tetragonal Tl$_2$BaSnTe$_4$ in No. 121 by r²SCAN+rVV10 → volume 35.1 Å³ per atom
tetragonal YSi$_3$ in No. 139 by r²SCAN → volume 17.7 Å³ per atom
monoclinic Rb$_2$K$_4$O in No. 11 by r²SCAN, from the optical spectrum → intraband plasma frequency 2.48 eV
trigonal LiHf$_4$TiCo$_5$Sb$_4$Te$_2$ in No. 156 by r²SCAN → bulk elastic modulus 90 GPa
Ni3As in I-4 by Meep, on r²SCAN → WGP ER (λ = 193 nm) 24.9 dB, WGP transmittance at 193 nm 28 %
Be10O7N2 in P3m1 by r²SCAN → ρ 2.93 g/cc, decomposition energy (negative if stable) 38 meV per atom, cohesive energy 6.03 eV atom⁻¹
tetragonal ZnBeS$_2$ in No. 122, carriers: both by a model fitted to full electron-phonon transport (PBEsol, on bands fitted to HSE06's) → optimized power factor S²σ for electron doping (directional mean, model calibrated on full matrix elements) 6.4 μW/(cm K²)
tetragonal Bi$_2$OS$_2$ in No. 129 by Boltzmann equation in r²SCAN+rVV10 → r2SCAN BTE coherent share of κ$_{lat}$ at room temperature 8.87 %, lattice thermal conductivity anisotropy ratio κ$_{max}$/κ$_{min}$ at room temperature (BTE, r2SCAN) 4.16, lowest directional κ$_L$ at room temperature (r2SCAN+vdW) 0.94 W/m·K, average frequency-normalised phonon broadening at room temperature from r2SCAN including dispersion interactions 5.0 %, orientation-averaged phonon thermal conductivity at room temperature from r²SCAN Boltzmann transport calculations 2.91 W/m·K